First-principles data

Crystal  Case  Functional  Remark  Result
clean rutile TiO₂(110)  ordered monolayer of the phosphonic acid C18H39O3P (R-PO(OH)2 → RPO3H* + H*, R = octadecyl, H* on a surface anion), coverage 5.23 molecules nm⁻², 2 per surface cell  optB88-vdW on rev-vdW-DF2 geometries  not checked against measurements; sensitive to the slab's thickness; not every molecule is bonded to the surface; protons moved, so the layer isn't quite the equation's product  energy change per molecule on reaction of the gas with the uncoated surface (negative if energy is released) -4.06 eV
Rh(110) with one top-layer Rh atom replaced by Ir  -  RPBE on rescaled rev-vdW-DF2 geometries  the same calculation in rev-vdW-DF2 missed its lab check on pure metals  substitution energy E_sub (Ir on the Rh site, elemental solid reference states) 0.26 eV; segregation energy E_seg with respect to the same type of site at a depth of 5.2 Å (negative if this site is favoured) 0.32 eV
a-In–Ga–Zn–O with cation ratio In:Ga:Zn = 1:4:1  O atom (bonded to 2 Ga and 1 Zn; to 2 Ga without the defect; 3.93 Å from the defect) at an O vacancy with one H 2.5 Å away (charge +1; as H on metal; the missing O was bonded to 3 Ga; the metals nearest to the vacant site are Ga at 1.8 Å, Ga at 2.2 Å, Ga at 2.3 Å, Zn at 2.8 Å and Ga at 3.1 Å)  LAK on r2SCAN geometries  such values missed their lab check; a learned potential made the glass  ¹⁷O quadrupolar coupling constant C_Q -4.42 MHz
F diffusion along the Σ7 (21-30)[0001] symmetric tilt grain boundary in hcp Ru  -  RPBE  the same calculation in r2SCAN missed its lab check  Em of the substitutional F–Ru vacancy pair along [0001] 1.96 eV; Em of the substitutional F–Ru vacancy pair along [45̄10] 2.95 eV; Em of interstitial F along [0001] 0.63 eV; Em of interstitial F along [45̄10] 2.69 eV